compound; theory; remark; result
rhombohedral Ga7Te10(01-12)/brownmillerite Ca2Al2O5(010) heterostructure; r2SCAN+rVV10 with HSE06 band edges; -; "VBO (Ga7Te10 relative to Ca2Al2O5) 2.53 eV; CBO (Ga7Te10 relative to Ca2Al2O5) -1.27 eV"
tetragonal PdS(110)/zircon-type HfSiO4(101) heterostructure; r2SCAN+rVV10 with HSE06 band edges; -; "VBO (PdS relative to HfSiO4) 0.658 eV; CBO (PdS relative to HfSiO4) -5.75 eV"
rhombohedral Bi2Se3(0001)/monoclinic TaON(100) heterostructure; r2SCAN+rVV10 with HSE06 band edges; -; "VBO (Bi2Se3 relative to TaON) 1.62 eV; CBO (Bi2Se3 relative to TaON) -1.24 eV"
rhombohedral NaHF2(01-12)/hexagonal ZnO(10-10) heterostructure; r2SCAN+rVV10 with HSE06 band edges; -; "VBO (NaHF2 relative to ZnO) -3.89 eV; CBO (NaHF2 relative to ZnO) 3.00 eV"
trigonal BaMg2P2(0001)/cubic InP(111)A heterostructure, lattice match 3; r2SCAN+rVV10 with HSE06 band edges; -; "VBO (BaMg2P2 relative to InP) 0.0834 eV; CBO (BaMg2P2 relative to InP) 0.458 eV"
Pm-3m PbTiO3(110) on P63/mmc InGaO3(11-20); r2SCAN+rVV10 with HSE06 band edges; -; "VBO (PbTiO3 relative to InGaO3) 1.21 eV; CBO (PbTiO3 relative to InGaO3) 0.623 eV"
orthorhombic Si2N2O(110)/hexagonal BeO(0001)B heterostructure, lattice match 3; r2SCAN+rVV10 with HSE06 band edges; -; "VBO (Si2N2O relative to BeO) 2.88 eV; CBO (Si2N2O relative to BeO) -0.0671 eV"
trigonal HfS2(0001)/hexagonal BN(0001) heterostructure; r2SCAN+rVV10 with HSE06 band edges; -; "VBO (HfS2 relative to BN) -0.126 eV; CBO (HfS2 relative to BN) -3.80 eV"
cubic GaAs(110)/cubic Ca3BiN(110) heterostructure; r2SCAN+rVV10 with HSE06 band edges; -; "VBO (GaAs relative to Ca3BiN) -1.41 eV; CBO (GaAs relative to Ca3BiN) -0.811 eV"
tetragonal Sm2O2Te(101)/TiO2(110) [P42/mnm] heterostructure; r2SCAN+rVV10 with HSE06 band edges; 4f levels left out; "VBO (Sm2O2Te relative to TiO2) 2.79 eV; CBO (Sm2O2Te relative to TiO2) 1.44 eV"
apatite Ca5P3O12F(11-20)/monoclinic Ba3P14(011) heterostructure; r2SCAN+rVV10 with HSE06 band edges; -; "VBO (Ca5P3O12F relative to Ba3P14) -2.90 eV; CBO (Ca5P3O12F relative to Ba3P14) 2.21 eV"
monoclinic SrSiO3(11-1)/rhombohedral GeTe(11-20) heterostructure; r2SCAN+rVV10 with HSE06 band edges; -; "VBO (SrSiO3 relative to GeTe) -4.20 eV; CBO (SrSiO3 relative to GeTe) 1.55 eV"
P42/mnm GeO2(110) on Fm-3m MgO(100), fit 2; r2SCAN+rVV10 with HSE06 band edges; -; "VBO (GeO2 relative to MgO) -2.69 eV; CBO (GeO2 relative to MgO) -5.63 eV"
t-HfO2(001)/hexagonal MoTe2(0001) heterostructure, lattice match 2; r2SCAN+rVV10 with HSE06 band edges; -; "VBO (HfO2 relative to MoTe2) -3.75 eV; CBO (HfO2 relative to MoTe2) 1.34 eV"
I-42d CdSnP2(101) on Pn-3m Cu2O(110), fit 2; r2SCAN+rVV10 with HSE06 band edges; -; "VBO (CdSnP2 relative to Cu2O) 0.516 eV; CBO (CdSnP2 relative to Cu2O) -0.237 eV"
rhombohedral AlF3(11-20)/monoclinic La2SiO5(100) heterostructure; r2SCAN+rVV10 with HSE06 band edges; -; "VBO (AlF3 relative to La2SiO5) -4.82 eV; CBO (AlF3 relative to La2SiO5) -0.319 eV"
orthorhombic Bi2SiO5(100)/tetragonal Ba2TiSi2O8(100) heterostructure; r2SCAN+rVV10 with HSE06 band edges; -; "VBO (Bi2SiO5 relative to Ba2TiSi2O8) 0.562 eV; CBO (Bi2SiO5 relative to Ba2TiSi2O8) -1.56 eV"
tetragonal RbN3(100)/cubic ZrO2(111) heterostructure; r2SCAN+rVV10 with HSE06 band edges; -; "VBO (RbN3 relative to ZrO2) 0.715 eV; CBO (RbN3 relative to ZrO2) 1.28 eV"
rhombohedral Bi2Te2Se(0001)/hexagonal CdS(0001)A heterostructure; r2SCAN+rVV10 with HSE06 band edges; -; "VBO (Bi2Te2Se relative to CdS) 0.296 eV; CBO (Bi2Te2Se relative to CdS) -1.60 eV"
cubic CoAl2O4(100)/chalcopyrite MgGeAs2(001) heterostructure; r2SCAN+rVV10 with HSE06 band edges; -; "VBO (CoAl2O4 relative to MgGeAs2) -2.54 eV; CBO (CoAl2O4 relative to MgGeAs2) 1.04 eV"
cubic InP(110)/cubic Y2Ti2O7(110) heterostructure; r2SCAN+rVV10 with HSE06 band edges; -; "VBO (InP relative to Y2Ti2O7) 2.89 eV; CBO (InP relative to Y2Ti2O7) -0.228 eV"
orthorhombic Y3TaO7(010)/cubic Si(100) heterostructure, lattice match 2; r2SCAN+rVV10 with HSE06 band edges; -; "VBO (Y3TaO7 relative to Si) -3.10 eV; CBO (Y3TaO7 relative to Si) 0.847 eV"
stannite-type Cu2CdSnTe4(001)/cubic MgRh2O4(100) heterostructure; r2SCAN+rVV10 with HSE06 band edges; -; "VBO (Cu2CdSnTe4 relative to MgRh2O4) 0.912 eV; CBO (Cu2CdSnTe4 relative to MgRh2O4) -1.69 eV"
monoclinic Nb2O5(001)/tetragonal SnO2(100) heterostructure, lattice match 2; r2SCAN+rVV10 with HSE06 band edges; -; "VBO (Nb2O5 relative to SnO2) 0.588 eV; CBO (Nb2O5 relative to SnO2) 1.84 eV"
antifluorite K2S(111)/cubic Si(111) heterostructure; r2SCAN+rVV10 with HSE06 band edges; -; "VBO (K2S relative to Si) -0.101 eV; CBO (K2S relative to Si) 2.14 eV"
rhombohedral MgTiO3(01-12)/tetragonal SrCu2O2(100) heterostructure; r2SCAN+rVV10 with HSE06 band edges; -; "VBO (MgTiO3 relative to SrCu2O2) -1.93 eV; CBO (MgTiO3 relative to SrCu2O2) 0.246 eV"
cubic BaO(100)/cubic ZnS(110) heterostructure, lattice match 2; r2SCAN+rVV10 with HSE06 band edges; -; "VBO (BaO relative to ZnS) 0.752 eV; CBO (BaO relative to ZnS) 0.575 eV"
tetragonal Ca4As2O(001)/orthorhombic MgB4(101) heterostructure; r2SCAN+rVV10 with HSE06 band edges; -; "VBO (Ca4As2O relative to MgB4) -1.54 eV; CBO (Ca4As2O relative to MgB4) -0.350 eV"
cubic Ar(100)/tetragonal Zr3GeO8(001) heterostructure; r2SCAN+rVV10 with HSE06 band edges; -; "VBO (Ar relative to Zr3GeO8) -2.63 eV; CBO (Ar relative to Zr3GeO8) 2.06 eV"
R-3m RbLaS2(0001) on Fm-3m Li2O(111); r2SCAN+rVV10 with HSE06 band edges; -; "VBO (RbLaS2 relative to Li2O) 2.00 eV; CBO (RbLaS2 relative to Li2O) -1.24 eV"
tetragonal Sr4As2O(001)/cubic Si(100) heterostructure; r2SCAN+rVV10 with HSE06 band edges; -; "VBO (Sr4As2O relative to Si) -0.302 eV; CBO (Sr4As2O relative to Si) 0.330 eV"
rhombohedral RbSmO2(0001)/orthorhombic BaB2Se6(001) heterostructure; r2SCAN+rVV10 with HSE06 band edges; 4f levels left out; "VBO (RbSmO2 relative to BaB2Se6) 1.60 eV; CBO (RbSmO2 relative to BaB2Se6) 3.90 eV"